| Formula | Space group | System | Functional | Remark | Result |
|---|---|---|---|---|---|
| Au2BrI | P42cm | - | r²SCAN+D3(BJ) | - | volume 29.9 Å³/atom |
| monoclinic TaLaN<sub>2</sub>O | P2<sub>1</sub>/m, no. 11 | (010) facet, thickness t = 7.8 Å | r²SCAN+D3(BJ)-ATM | - | electron affinity 1.62 eV |
| AlSnO3 | P-31m | - | HISS | - | calculated smallest direct gap 4.275 eV; hole mass (harmonic mean over directions) 0.530 m_e |
| Rb2NaMnF6 | I4/mmm | Co substituting for Mn, 1 in 4 | DFT (r2SCAN) | doubtful: the moment doesn't fit the electron count, so bands are partly filled on this k-mesh | net spin moment of the cell 15.19 μB; largest spin moment on one atom 3.348 μB |
| tetragonal FeHf<sub>4</sub>P | P4/mcc, no. 124 | point defect C<sub>P</sub>, 1 in every 4 substituted | DFT (r2SCAN) | - | density of states within about 0.4 eV of the Fermi level 0.809 states/eV per atom |
| tetragonal Ru<sub>5</sub>CrSi<sub>4</sub> | P4/mmm, no. 123 | (110) facet, thickness t = 8.2 Å | hybrid DFT (HSE06) | not the ground state | density of states within about 0.2 eV of the Fermi level 0.276 states/eV per atom; spin polarisation near the Fermi level 19.78 %; largest spin moment on one atom 3.442 μB |
| orthorhombic Co<sub>5</sub>V | Cmmm, no. 65 | - | vdW-DF-cx | doubtful | net moment 0.61 μB/atom |
| orthorhombic BaAsF | Cmcm, no. 63 | (001) facet, thickness t = 10.8 Å | DFT (PBEsol) | - | density of states within about 0.2 eV of the Fermi level 0.153 states/eV per atom |
| TiHf<sub>2</sub>Se<sub>6</sub> | - | ultrathin sheet | r²SCAN+D3(BJ)-ATM | - | ionization energy 5.70 eV |
| GaAl4N5 | I4/m | (110) surface, 4.6 Å film | DFT (LDA) | - | calculated smallest direct gap 1.945 eV |
| Ga8P2As5Sb | Pm | Al substituting for Ga (site 5 of 8), 1 in 16 | r²SCAN+rVV10+SOC | - | calculated widest gap near the Fermi level 0.384 eV; calculated gap between filled and empty levels 0.384 eV |
| orthorhombic Co<sub>2</sub>ZrP<sub>2</sub> | Fmmm, no. 69 | - | PBEsol+DMFT | - | largest lasting moment of a d shell in the paramagnet 0.278 μB; largest instantaneous moment of a d shell 1.345 μB; mass enhancement of the quasiparticles 1.465 |
| tetragonal Pd<sub>6</sub>HfSc | P4/mmm, no. 123 | - | DFT (PBEsol) | doubtful | density of states within about 0.4 eV of the Fermi level 0.387 states/eV per atom |
| La2SiBr2 | C2/m | - | rev-vdW-DF2 | - | shear modulus (Hill average) 13.68 GPa; Young's modulus (Hill average) 34.78 GPa; Poisson's ratio (Hill average) 0.271 |
| monoclinic Pb<sub>5</sub>Mg<sub>3</sub>S<sub>7</sub>Se | Cm, no. 8 | point defect Se<sub>Pb</sub><sup>×</sup> (site 2 of 5), 48-atom supercell, referenced to the pure elements | r²SCAN+SOC | doubtful: it includes the strain energy of another functional's geometry | defect formation energy 1.97 eV |
| monoclinic HfPbK<sub>2</sub>Se<sub>4</sub> | P2/m, no. 10 | point defect K<sub>Pb</sub><sup>×</sup>, 32-atom supercell | DFT (PBEsol) | doubtful | net spin moment of the cell 0.250 μB; largest spin moment on one atom 0.019 μB |
| tetragonal PtFeTi<sub>2</sub> | P4/mmm, no. 123 | point defect Ta<sub>Ti</sub>, 1 in every 16 substituted | hybrid DFT (HSE06) | - | density of states within about 0.4 eV of the Fermi level 0.507 states/eV per atom |
| Al<sub>2</sub>ZnO<sub>4</sub> spinel | Fd-3m, no. 227 | point defect Se<sub>Al</sub>, 1 in every 16 substituted | DFT (PBEsol) | - | substitution energy 9.58 eV |
| monoclinic ReTa<sub>2</sub>S<sub>5</sub>Se | Cm, no. 8 | - | r²SCAN+D3(BJ) | - | mean spacing of the layers 6.170 Å |
| orthorhombic Pd<sub>2</sub>Pt<sub>5</sub>Y | Pbam, no. 55 | - | r²SCAN+SOC | - | density of states within about 0.4 eV of the Fermi level 0.945 states/eV per atom |
| monoclinic Cu<sub>2</sub>Li<sub>2</sub>TeO<sub>6</sub> | C2/m, no. 12 | point defect Cu<sub>Li</sub><sup>×</sup>, 33-atom supercell | RS-DDH | - | calculated gap between filled and empty levels 1.137 eV; net spin moment of the cell 0.000 μB; largest spin moment on one atom 0.711 μB |
| cubic SnNi<sub>2</sub>Ti | Fm-3m, no. 225 | point defect Ta<sub>Ti</sub>, 1 in every 8 substituted | LDA (VWN) | - | density of states within about 0.4 eV of the Fermi level 0.640 states/eV per atom |
| tetragonal Rh<sub>2</sub>PtS<sub>4</sub> | I4<sub>1</sub>/amd, no. 141 | - | hybrid DFT (HSE06) | doubtful: it relaxed to a cell whose proportions differ from the given one's by over 8% | density of states within about 0.4 eV of the Fermi level 0.146 states/eV per atom |
| hexagonal SnV<sub>3</sub>Ta<sub>2</sub> | P6<sub>3</sub>/mmc, no. 194 | point defect Ta<sub>Sn</sub><sup>×</sup>, 36-atom supercell | r²SCAN+SOC | - | density of states within about 0.4 eV of the Fermi level 0.957 states/eV per atom |